CaMg3Cd2Bi2Sb2 in P2/m was studied in r²SCAN, where its net spin moment equals 0.00 μB/atom.
Within r²SCAN+rVV10, Cu4(SO4)Se in P4/n is found to have a net spin moment of 0.00 μB/atom.
Fe4Ge3O12 in P1 was studied in r²SCAN+U, where its net spin moment equals 0.00 μB/atom.
CoMnTe2 in P-4m2 was studied in r²SCAN+rVV10, where its net spin moment equals 0.00 μB/atom.
Within r²SCAN, TbTiVN4 in R3m (remark: 4f moments left out) is found to have a net spin moment of 0.00 μB/atom.
Within r²SCAN+rVV10, Ti2SnO6 in P63/mcm is found to have a net spin moment of 0.00 μB/atom.
Within r²SCAN, D019 Fe3Ga in P63/mmc is found to have a net spin moment of 1.84 μB/atom.
Cu3Si4O10(OH)2·H2O in P1 was studied in r²SCAN+U+rVV10 (remark: the magnetic order is undecided), where its net spin moment equals 0.04 μB/atom.
Within r²SCAN, La3B2 in C2/m (remark: the magnetic order is undecided) is found to have a net spin moment of 0.00 μB/atom.
Ba2GeS4 in Pnma was studied in r²SCAN, where its net spin moment equals 0.00 μB/atom.
Within r²SCAN+U+rVV10, Cu2CoSbO5 in P-1 (remark: the magnetic order is undecided) is found to have a net spin moment of 0.22 μB/atom.
Within r²SCAN+rVV10, Y2GeTe4 in Cm is found to have a net spin moment of 0.00 μB/atom.
Within r²SCAN+D4, La2PtBiSb in R3m is found to have a net spin moment of 0.00 μB/atom.
Within r²SCAN, PdSi3 in P63/mmc is found to have a net spin moment of 0.00 μB/atom.
In2CrO3 in C2/m was studied in r²SCAN+U, where its net spin moment equals 0.00 μB/atom.
Cu4WO5 in P4/nmm was studied in r²SCAN, where its net spin moment equals 0.00 μB/atom.
LuIrO4 in C2/m was studied in r²SCAN, where its net spin moment equals 0.00 μB/atom.
Th2Se3 in Pmc21 was studied in r²SCAN, where its net spin moment equals 0.00 μB/atom.
Within r²SCAN+rVV10, Sc3Zr3Si2P4S24Cl in P1 is found to have a net spin moment of 0.00 μB/atom.
FeScSe3 in P3m1 was studied in r²SCAN+rVV10, where its net spin moment equals 0.00 μB/atom.
Co2ZrSe3 in P21/m was studied in r²SCAN+rVV10 (remark: the magnetic order is undecided), where its net spin moment equals 0.57 μB/atom.
ZnCr2Te4 in Fd-3m was studied in r²SCAN, where its net spin moment equals 0.86 μB/atom.
MgPd in P4/mmm was studied in r²SCAN, where its net spin moment equals 0.00 μB/atom.
Within r²SCAN, Ge2MoO6 in Pbcn (remark: the magnetic order is undecided) is found to have a net spin moment of 0.00 μB/atom.